Compound  Case  Theory  Remark  Result
underdense amorphous InGaZnO₄ of density 4.75 g/cm³  Ga atom (bonded to 4 O; 3.39 Å from the defect) at an O vacancy holding two H (charge 0; as two H on metals; the missing O was bonded to 1 Ga and 2 Zn; nearest metals Ga at 1.8 Å, Zn at 2.0 Å, Zn at 2.8 Å, In at 2.9 Å and Ga at 3.7 Å)  LAK on r2SCAN geometries  such values missed their lab check; a learned potential made the glass  nuclear quadrupole coupling constant C_Q of ⁷¹Ga 22.2 MHz
amorphous ternary oxide containing indium and gallium in a mole ratio of 1 to 2  Ga atom (bonded to 5 O; to 6 O without the defect; 3.82 Å from the defect) at an O vacancy (charge +2; the missing O was bonded to 1 In and 2 Ga; nearest metals In at 1.9 Å, Ga at 2.0 Å, Ga at 2.1 Å, In at 3.3 Å and In at 3.4 Å)  LAK on r2SCAN geometries  such values missed their lab check; a learned potential made the glass; includes a lasting rearrangement of the glass  nuclear quadrupole coupling constant C_Q of ⁷¹Ga -20.9 MHz
amorphous ternary oxide containing indium and gallium in a mole ratio of 1 to 5  Ga atom (bonded to 5 O; 3.55 Å from the defect) at interstitial H (charge -1; as a hydroxyl; nearest metals Ga at 2.4 Å, Ga at 2.7 Å, In at 2.7 Å, Ga at 2.9 Å and Ga at 3.6 Å)  LAK on r2SCAN geometries  such values missed their lab check; a learned potential made the glass; metals trap two of the electrons, and in HSE06 such forms are almost never as stable as charge +1; includes a lasting rearrangement of the glass  nuclear quadrupole coupling constant C_Q of ⁷¹Ga -10.7 MHz
non-crystalline In–Ga–Zn oxide with [In]:[Ga]:[Zn] = 2:1:3  Ga atom (bonded to 4 O; 3.40 Å from the defect) at interstitial H (charge -1; as H on metal; nearest metals Ga at 1.7 Å, Zn at 2.0 Å, Zn at 2.4 Å, Zn at 2.8 Å and Zn at 3.2 Å)  LAK on r2SCAN geometries  such values missed their lab check; a learned potential made the glass; usually not the lowest form at this charge  nuclear quadrupole coupling constant C_Q of ⁷¹Ga -15.6 MHz
amorphous In-Ga-Zn oxide (In:Ga:Zn = 1:2:1)  Ga atom (bonded to 4 O at 1.82 to 1.94 Å), defect-free, quenched sample 4  HSE06 on r2SCAN geometries  such values missed their lab check; a learned potential made the glass  nuclear quadrupole coupling constant C_Q of ⁷¹Ga 18.3 MHz
amorphous Ga-Zn oxide (Ga:Zn = 1:1)  Ga atom (with a share of the trapped electrons; neighbours O at 1.87, 1.94 and 2.11 Å; nearest metal Zn at 2.39 Å; 1.45 Å from the defect) at an O vacancy (charge 0; the missing O was bonded to 1 Ga and 2 Zn; nearest metals Ga at 1.4 Å, Zn at 1.6 Å, Zn at 2.2 Å, Ga at 3.1 Å and Ga at 3.5 Å)  HSE06 on r2SCAN geometries  such values missed their lab check; a learned potential made the glass  nuclear quadrupole coupling constant C_Q of ⁷¹Ga -39.3 MHz; asymmetry parameter of the nuclear quadrupole interaction 0.83
amorphous Ga₂O₃  Ga atom (bonded to 4 O at 1.79 to 1.91 Å), defect-free, quenched sample 1  LAK on r2SCAN geometries  such values missed their lab check; a learned potential made the glass  nuclear quadrupole coupling constant C_Q of ⁷¹Ga 21.3 MHz
non-crystalline In–Ga–Zn oxide with [In]:[Ga]:[Zn] = 1:1:4  Ga atom (bonded to 5 O; 2.50 Å from the defect) at interstitial H (charge +1; as a hydroxyl; nearest metals Zn at 2.4 Å, Ga at 2.5 Å, Zn at 2.7 Å, Zn at 2.7 Å and Zn at 2.7 Å)  LAK on r2SCAN geometries  such values missed their lab check; a learned potential made the glass; includes a lasting rearrangement of the glass  nuclear quadrupole coupling constant C_Q of ⁷¹Ga 14.8 MHz
amorphous In-Ga oxide (In:Ga = 1:1)  Ga atom (bonded to 4 O and 1 H; to 5 O without the defect; 2.08 Å from the defect) at an O vacancy holding one H (charge +1; as H on metal; the missing O was bonded to 2 In and 2 Ga; nearest metals In at 2.2 Å, Ga at 2.4 Å, Ga at 2.4 Å, In at 2.8 Å and Ga at 3.4 Å)  HSE06 on r2SCAN geometries  such values missed their lab check; a learned potential made the glass  nuclear quadrupole coupling constant C_Q of ⁷¹Ga 22.4 MHz
non-crystalline In–Ga–Zn oxide with [In]:[Ga]:[Zn] = 2:2:1  Ga atom (bonded to 5 O at 1.85 to 2.07 Å), defect-free, quenched sample 3  LAK on r2SCAN geometries  such values missed their lab check; a learned potential made the glass  nuclear quadrupole coupling constant C_Q of ⁷¹Ga -15.5 MHz
amorphous ternary oxide containing gallium and zinc in a mole ratio of 2 to 1  Ga atom (bonded to 5 O; to 4 O without the defect; 3.80 Å from the defect) at interstitial H (charge -1; as H on metal; nearest metals Ga at 1.7 Å, Ga at 1.8 Å, Ga at 3.2 Å, Ga at 3.3 Å and Ga at 3.6 Å)  r²SCAN  such values missed their lab check; a learned potential made the glass; usually not the lowest form at this charge; includes a lasting rearrangement of the glass  nuclear quadrupole coupling constant C_Q of ⁷¹Ga 23.2 MHz; asymmetry parameter of the nuclear quadrupole interaction 0.65
non-crystalline In–Ga–Zn oxide with [In]:[Ga]:[Zn] = 1:1:2  Ga atom (bonded to 4 O; 2.56 Å from the defect) at interstitial H (charge -1; as a hydroxyl; nearest metals Zn at 2.3 Å, Zn at 2.4 Å, In at 2.5 Å, Ga at 2.6 Å and Ga at 2.8 Å)  r²SCAN  such values missed their lab check; a learned potential made the glass; it may ionize in a larger cell; metals trap two of the electrons, and in HSE06 such forms are almost never as stable as charge +1  nuclear quadrupole coupling constant C_Q of ⁷¹Ga 12.4 MHz; asymmetry parameter of the nuclear quadrupole interaction 0.44
amorphous ternary oxide containing indium and gallium in a mole ratio of 3 to 1  Ga atom (bonded to 5 O; 3.35 Å from the defect) at an O vacancy (charge 0; the missing O was bonded to 3 In and 1 Ga; nearest metals Ga at 1.5 Å, In at 1.8 Å, In at 2.4 Å, In at 3.3 Å and Ga at 3.3 Å)  LAK on r2SCAN geometries  such values missed their lab check; a learned potential made the glass  nuclear quadrupole coupling constant C_Q of ⁷¹Ga 13.9 MHz
non-crystalline In–Ga–Zn oxide with [In]:[Ga]:[Zn] = 1:3:2  Ga atom (neighbours O at 1.85, 1.95, 2.05 and 2.07 Å; H at 1.55 Å; nearest metal Ga at 3.06 Å; 1.55 Å from the defect) at interstitial H (charge -1; as H on metal; nearest metals Ga at 1.5 Å, Zn at 2.6 Å, Ga at 3.0 Å, Ga at 3.0 Å and Ga at 3.1 Å)  HSE06 on r2SCAN geometries  such values missed their lab check; a learned potential made the glass; usually not the lowest form at this charge  nuclear quadrupole coupling constant C_Q of ⁷¹Ga -41.3 MHz; asymmetry parameter of the nuclear quadrupole interaction 0.28
non-crystalline In–Ga–Zn oxide with [In]:[Ga]:[Zn] = 2:3:1  Ga atom (bonded to 4 O; 3.73 Å from the defect) at interstitial H (charge +1; as a hydroxyl; nearest metals Ga at 2.4 Å, In at 2.6 Å, In at 2.9 Å, Zn at 3.0 Å and Ga at 3.1 Å)  HSE06 on r2SCAN geometries  such values missed their lab check; a learned potential made the glass; includes a lasting rearrangement of the glass  nuclear quadrupole coupling constant C_Q of ⁷¹Ga -21.2 MHz
non-crystalline In–Ga–Zn oxide with [In]:[Ga]:[Zn] = 4:2:3  Ga atom (bonded to 4 O; 3.96 Å from the defect) at an O vacancy (charge +2; the missing O was bonded to 2 In, 1 Ga and 1 Zn; nearest metals Ga at 2.1 Å, In at 2.4 Å, In at 2.5 Å, Zn at 2.7 Å and In at 3.0 Å)  LAK on r2SCAN geometries  such values missed their lab check; a learned potential made the glass  nuclear quadrupole coupling constant C_Q of ⁷¹Ga 15.5 MHz
non-crystalline In–Ga–Zn oxide with [In]:[Ga]:[Zn] = 3:1:2  Ga atom (bonded to 4 O at 1.82 to 1.88 Å), defect-free, quenched sample 4  r2SCAN with semicore states  such values missed their lab check; a learned potential made the glass  nuclear quadrupole coupling constant C_Q of ⁷¹Ga -14.9 MHz
non-crystalline In–Ga–Zn oxide with [In]:[Ga]:[Zn] = 3:2:1  Ga atom (bonded to 4 O at 1.81 to 1.87 Å), defect-free, quenched sample 1  LAK on r2SCAN geometries  such values missed their lab check; a learned potential made the glass  nuclear quadrupole coupling constant C_Q of ⁷¹Ga -15.4 MHz
non-crystalline In–Ga–Zn oxide with [In]:[Ga]:[Zn] = 3:1:1  Ga atom (bonded to 5 O at 1.88 to 2.01 Å), defect-free, quenched sample 3  r²SCAN  such values missed their lab check; a learned potential made the glass  nuclear quadrupole coupling constant C_Q of ⁷¹Ga -11.4 MHz; asymmetry parameter of the nuclear quadrupole interaction 0.70
non-crystalline In–Ga–Zn oxide with [In]:[Ga]:[Zn] = 2:1:2  Ga atom (bonded to 5 O; to 4 O without the defect; 2.46 Å from the defect) at interstitial H (charge +1; as a hydroxyl; nearest metals Ga at 2.3 Å, Zn at 2.4 Å, Ga at 2.5 Å, Ga at 2.9 Å and In at 3.3 Å)  LAK on r2SCAN geometries  such values missed their lab check; a learned potential made the glass; includes a lasting rearrangement of the glass  nuclear quadrupole coupling constant C_Q of ⁷¹Ga 8.4 MHz
amorphous ternary oxide containing gallium and zinc in a mole ratio of 5 to 1  Ga atom (bonded to 4 O; 3.66 Å from the defect) at an O vacancy (charge 0; the missing O was bonded to 3 Ga; nearest metals Ga at 1.6 Å, Ga at 1.6 Å, Ga at 2.3 Å, Ga at 3.3 Å and Ga at 3.7 Å)  HSE06 on r2SCAN geometries  such values missed their lab check; a learned potential made the glass; the sign means little, as η is near 1  nuclear quadrupole coupling constant C_Q of ⁷¹Ga -16.7 MHz
non-crystalline In–Ga–Zn oxide with [In]:[Ga]:[Zn] = 2:1:1  Ga atom (neighbours O at 1.81, 1.86 and 1.97 Å; H at 1.56 Å; nearest metal Zn at 2.87 Å; 1.56 Å from the defect) at an O vacancy holding two H (charge 0; as two H on metals; the missing O was bonded to 2 Ga and 1 Zn; nearest metals Ga at 1.9 Å, Zn at 1.9 Å, Ga at 2.2 Å, Ga at 2.8 Å and In at 3.6 Å)  LAK on r2SCAN geometries  such values missed their lab check; a learned potential made the glass; includes a lasting rearrangement of the glass  nuclear quadrupole coupling constant C_Q of ⁷¹Ga 31.9 MHz; asymmetry parameter of the nuclear quadrupole interaction 0.73